Task: estimate the DFT-HSE06 result for orthorhombic Sc3MoO7(110) (C2221) (O termination above 2 O, from the bulk band edges).
Answer: electron affinity χ 4.96 eV

Task: estimate the r2SCAN+rVV10 result for monoclinic CrVS4 (C2).
Answer: net magnetization 0.31 T

Q: What does DFT-HSE06 give for rhombohedral Tl2O (R-3m)?
A: The calculated Eg (monolayer) is 1.38 eV.

Task: estimate the r2SCAN+rVV10 result for monoclinic NpBr4 (C2/m).
Answer: formation energy relative to the convex hull 10 meV atom⁻¹, E_coh per atom 3.76 eV atom⁻¹, crystal density 5.50 g cm⁻³ and formation energy per atom including spin-orbit coupling -1.587 eV atom⁻¹
In the lab, it shows a formation enthalpy of -183 kcal/mol, or -1.59 eV/atom (298 K).

Q: What does r2SCAN with HSE06 band edges give for a Cu vacancy in monoclinic Cu2CdSiSeS3 (Cm) (under the most favorable growth conditions for the defect)?
A: The formation energy ΔEf with the Fermi level at the center of the bandgap is 0.26 eV.

Task: estimate the r2SCAN with HSE06 band edges result for N on O's site in HoTaO4 (C2/c) (site 8f at 0.24 0.47 0.21, in the growth that favours it most).
Answer: formation energy in the +3 charge state with the Fermi level at the valence band maximum -2.04 eV, formation energy in the +2 charge state with the Fermi level at the valence band maximum -1.09 eV, formation energy in the 0 charge state with the Fermi level at the valence band maximum 2.40 eV and formation energy in the -1 charge state with the Fermi level at the valence band maximum 4.28 eV

Task: estimate the r2SCAN with HSE06 band edges result for Mg substituting for Na in monoclinic NaPbB5O9 (P21/c) (under the most favorable growth conditions for the defect) (remark: further charges may be stable).
Answer: formation energy ΔEf with the Fermi level at the center of the bandgap 0.93 eV

Task: estimate the DFT-r2SCAN result for the (111) surface of Ni2MnAl (Fm-3m) (ending in half a plane of Mn over Ni).
Answer: change in distance of the outermost Mn atoms from the slab midplane on relaxation -0.06 angstrom

Task: estimate the r2SCAN with HSE06 band edges result for Li substituting for Ca in orthorhombic ordered Ba0.5Ca0.5O (Pnma) (remark: further charges may be stable).
Answer: (0/-) acceptor level above the valence band 0.86 eV and (0/-) acceptor level below the conduction band 3.40 eV

Q: What does DFT-r2SCAN give for the (103) surface of Zr2Ag (I4/mmm) (ending in Zr2Ag over Zr2Ag)?
A: The change in distance of the outermost Zr atoms from the slab midplane on relaxation is -0.08 angstrom and the change in distance of the outermost Ag atoms from the slab midplane on relaxation is -0.01 angstrom.

Task: estimate the DD-RSH-CAM result for a Ta vacancy in monoclinic Ba2LaTaO6 (C2/m).
Answer: (3-/5-) transition level above the valence band 3.19 eV and (3-/5-) transition level below the conduction band 3.12 eV

Q: What does DFT-r2SCAN give for a random substitutional alloy of Mn0.75Nb0.25B2 (P6/mmm)?
A: The mean nearest-neighbour Nb–B distance is 2.40 angstrom and the mean nearest-neighbour Mn–B distance is 2.35 angstrom.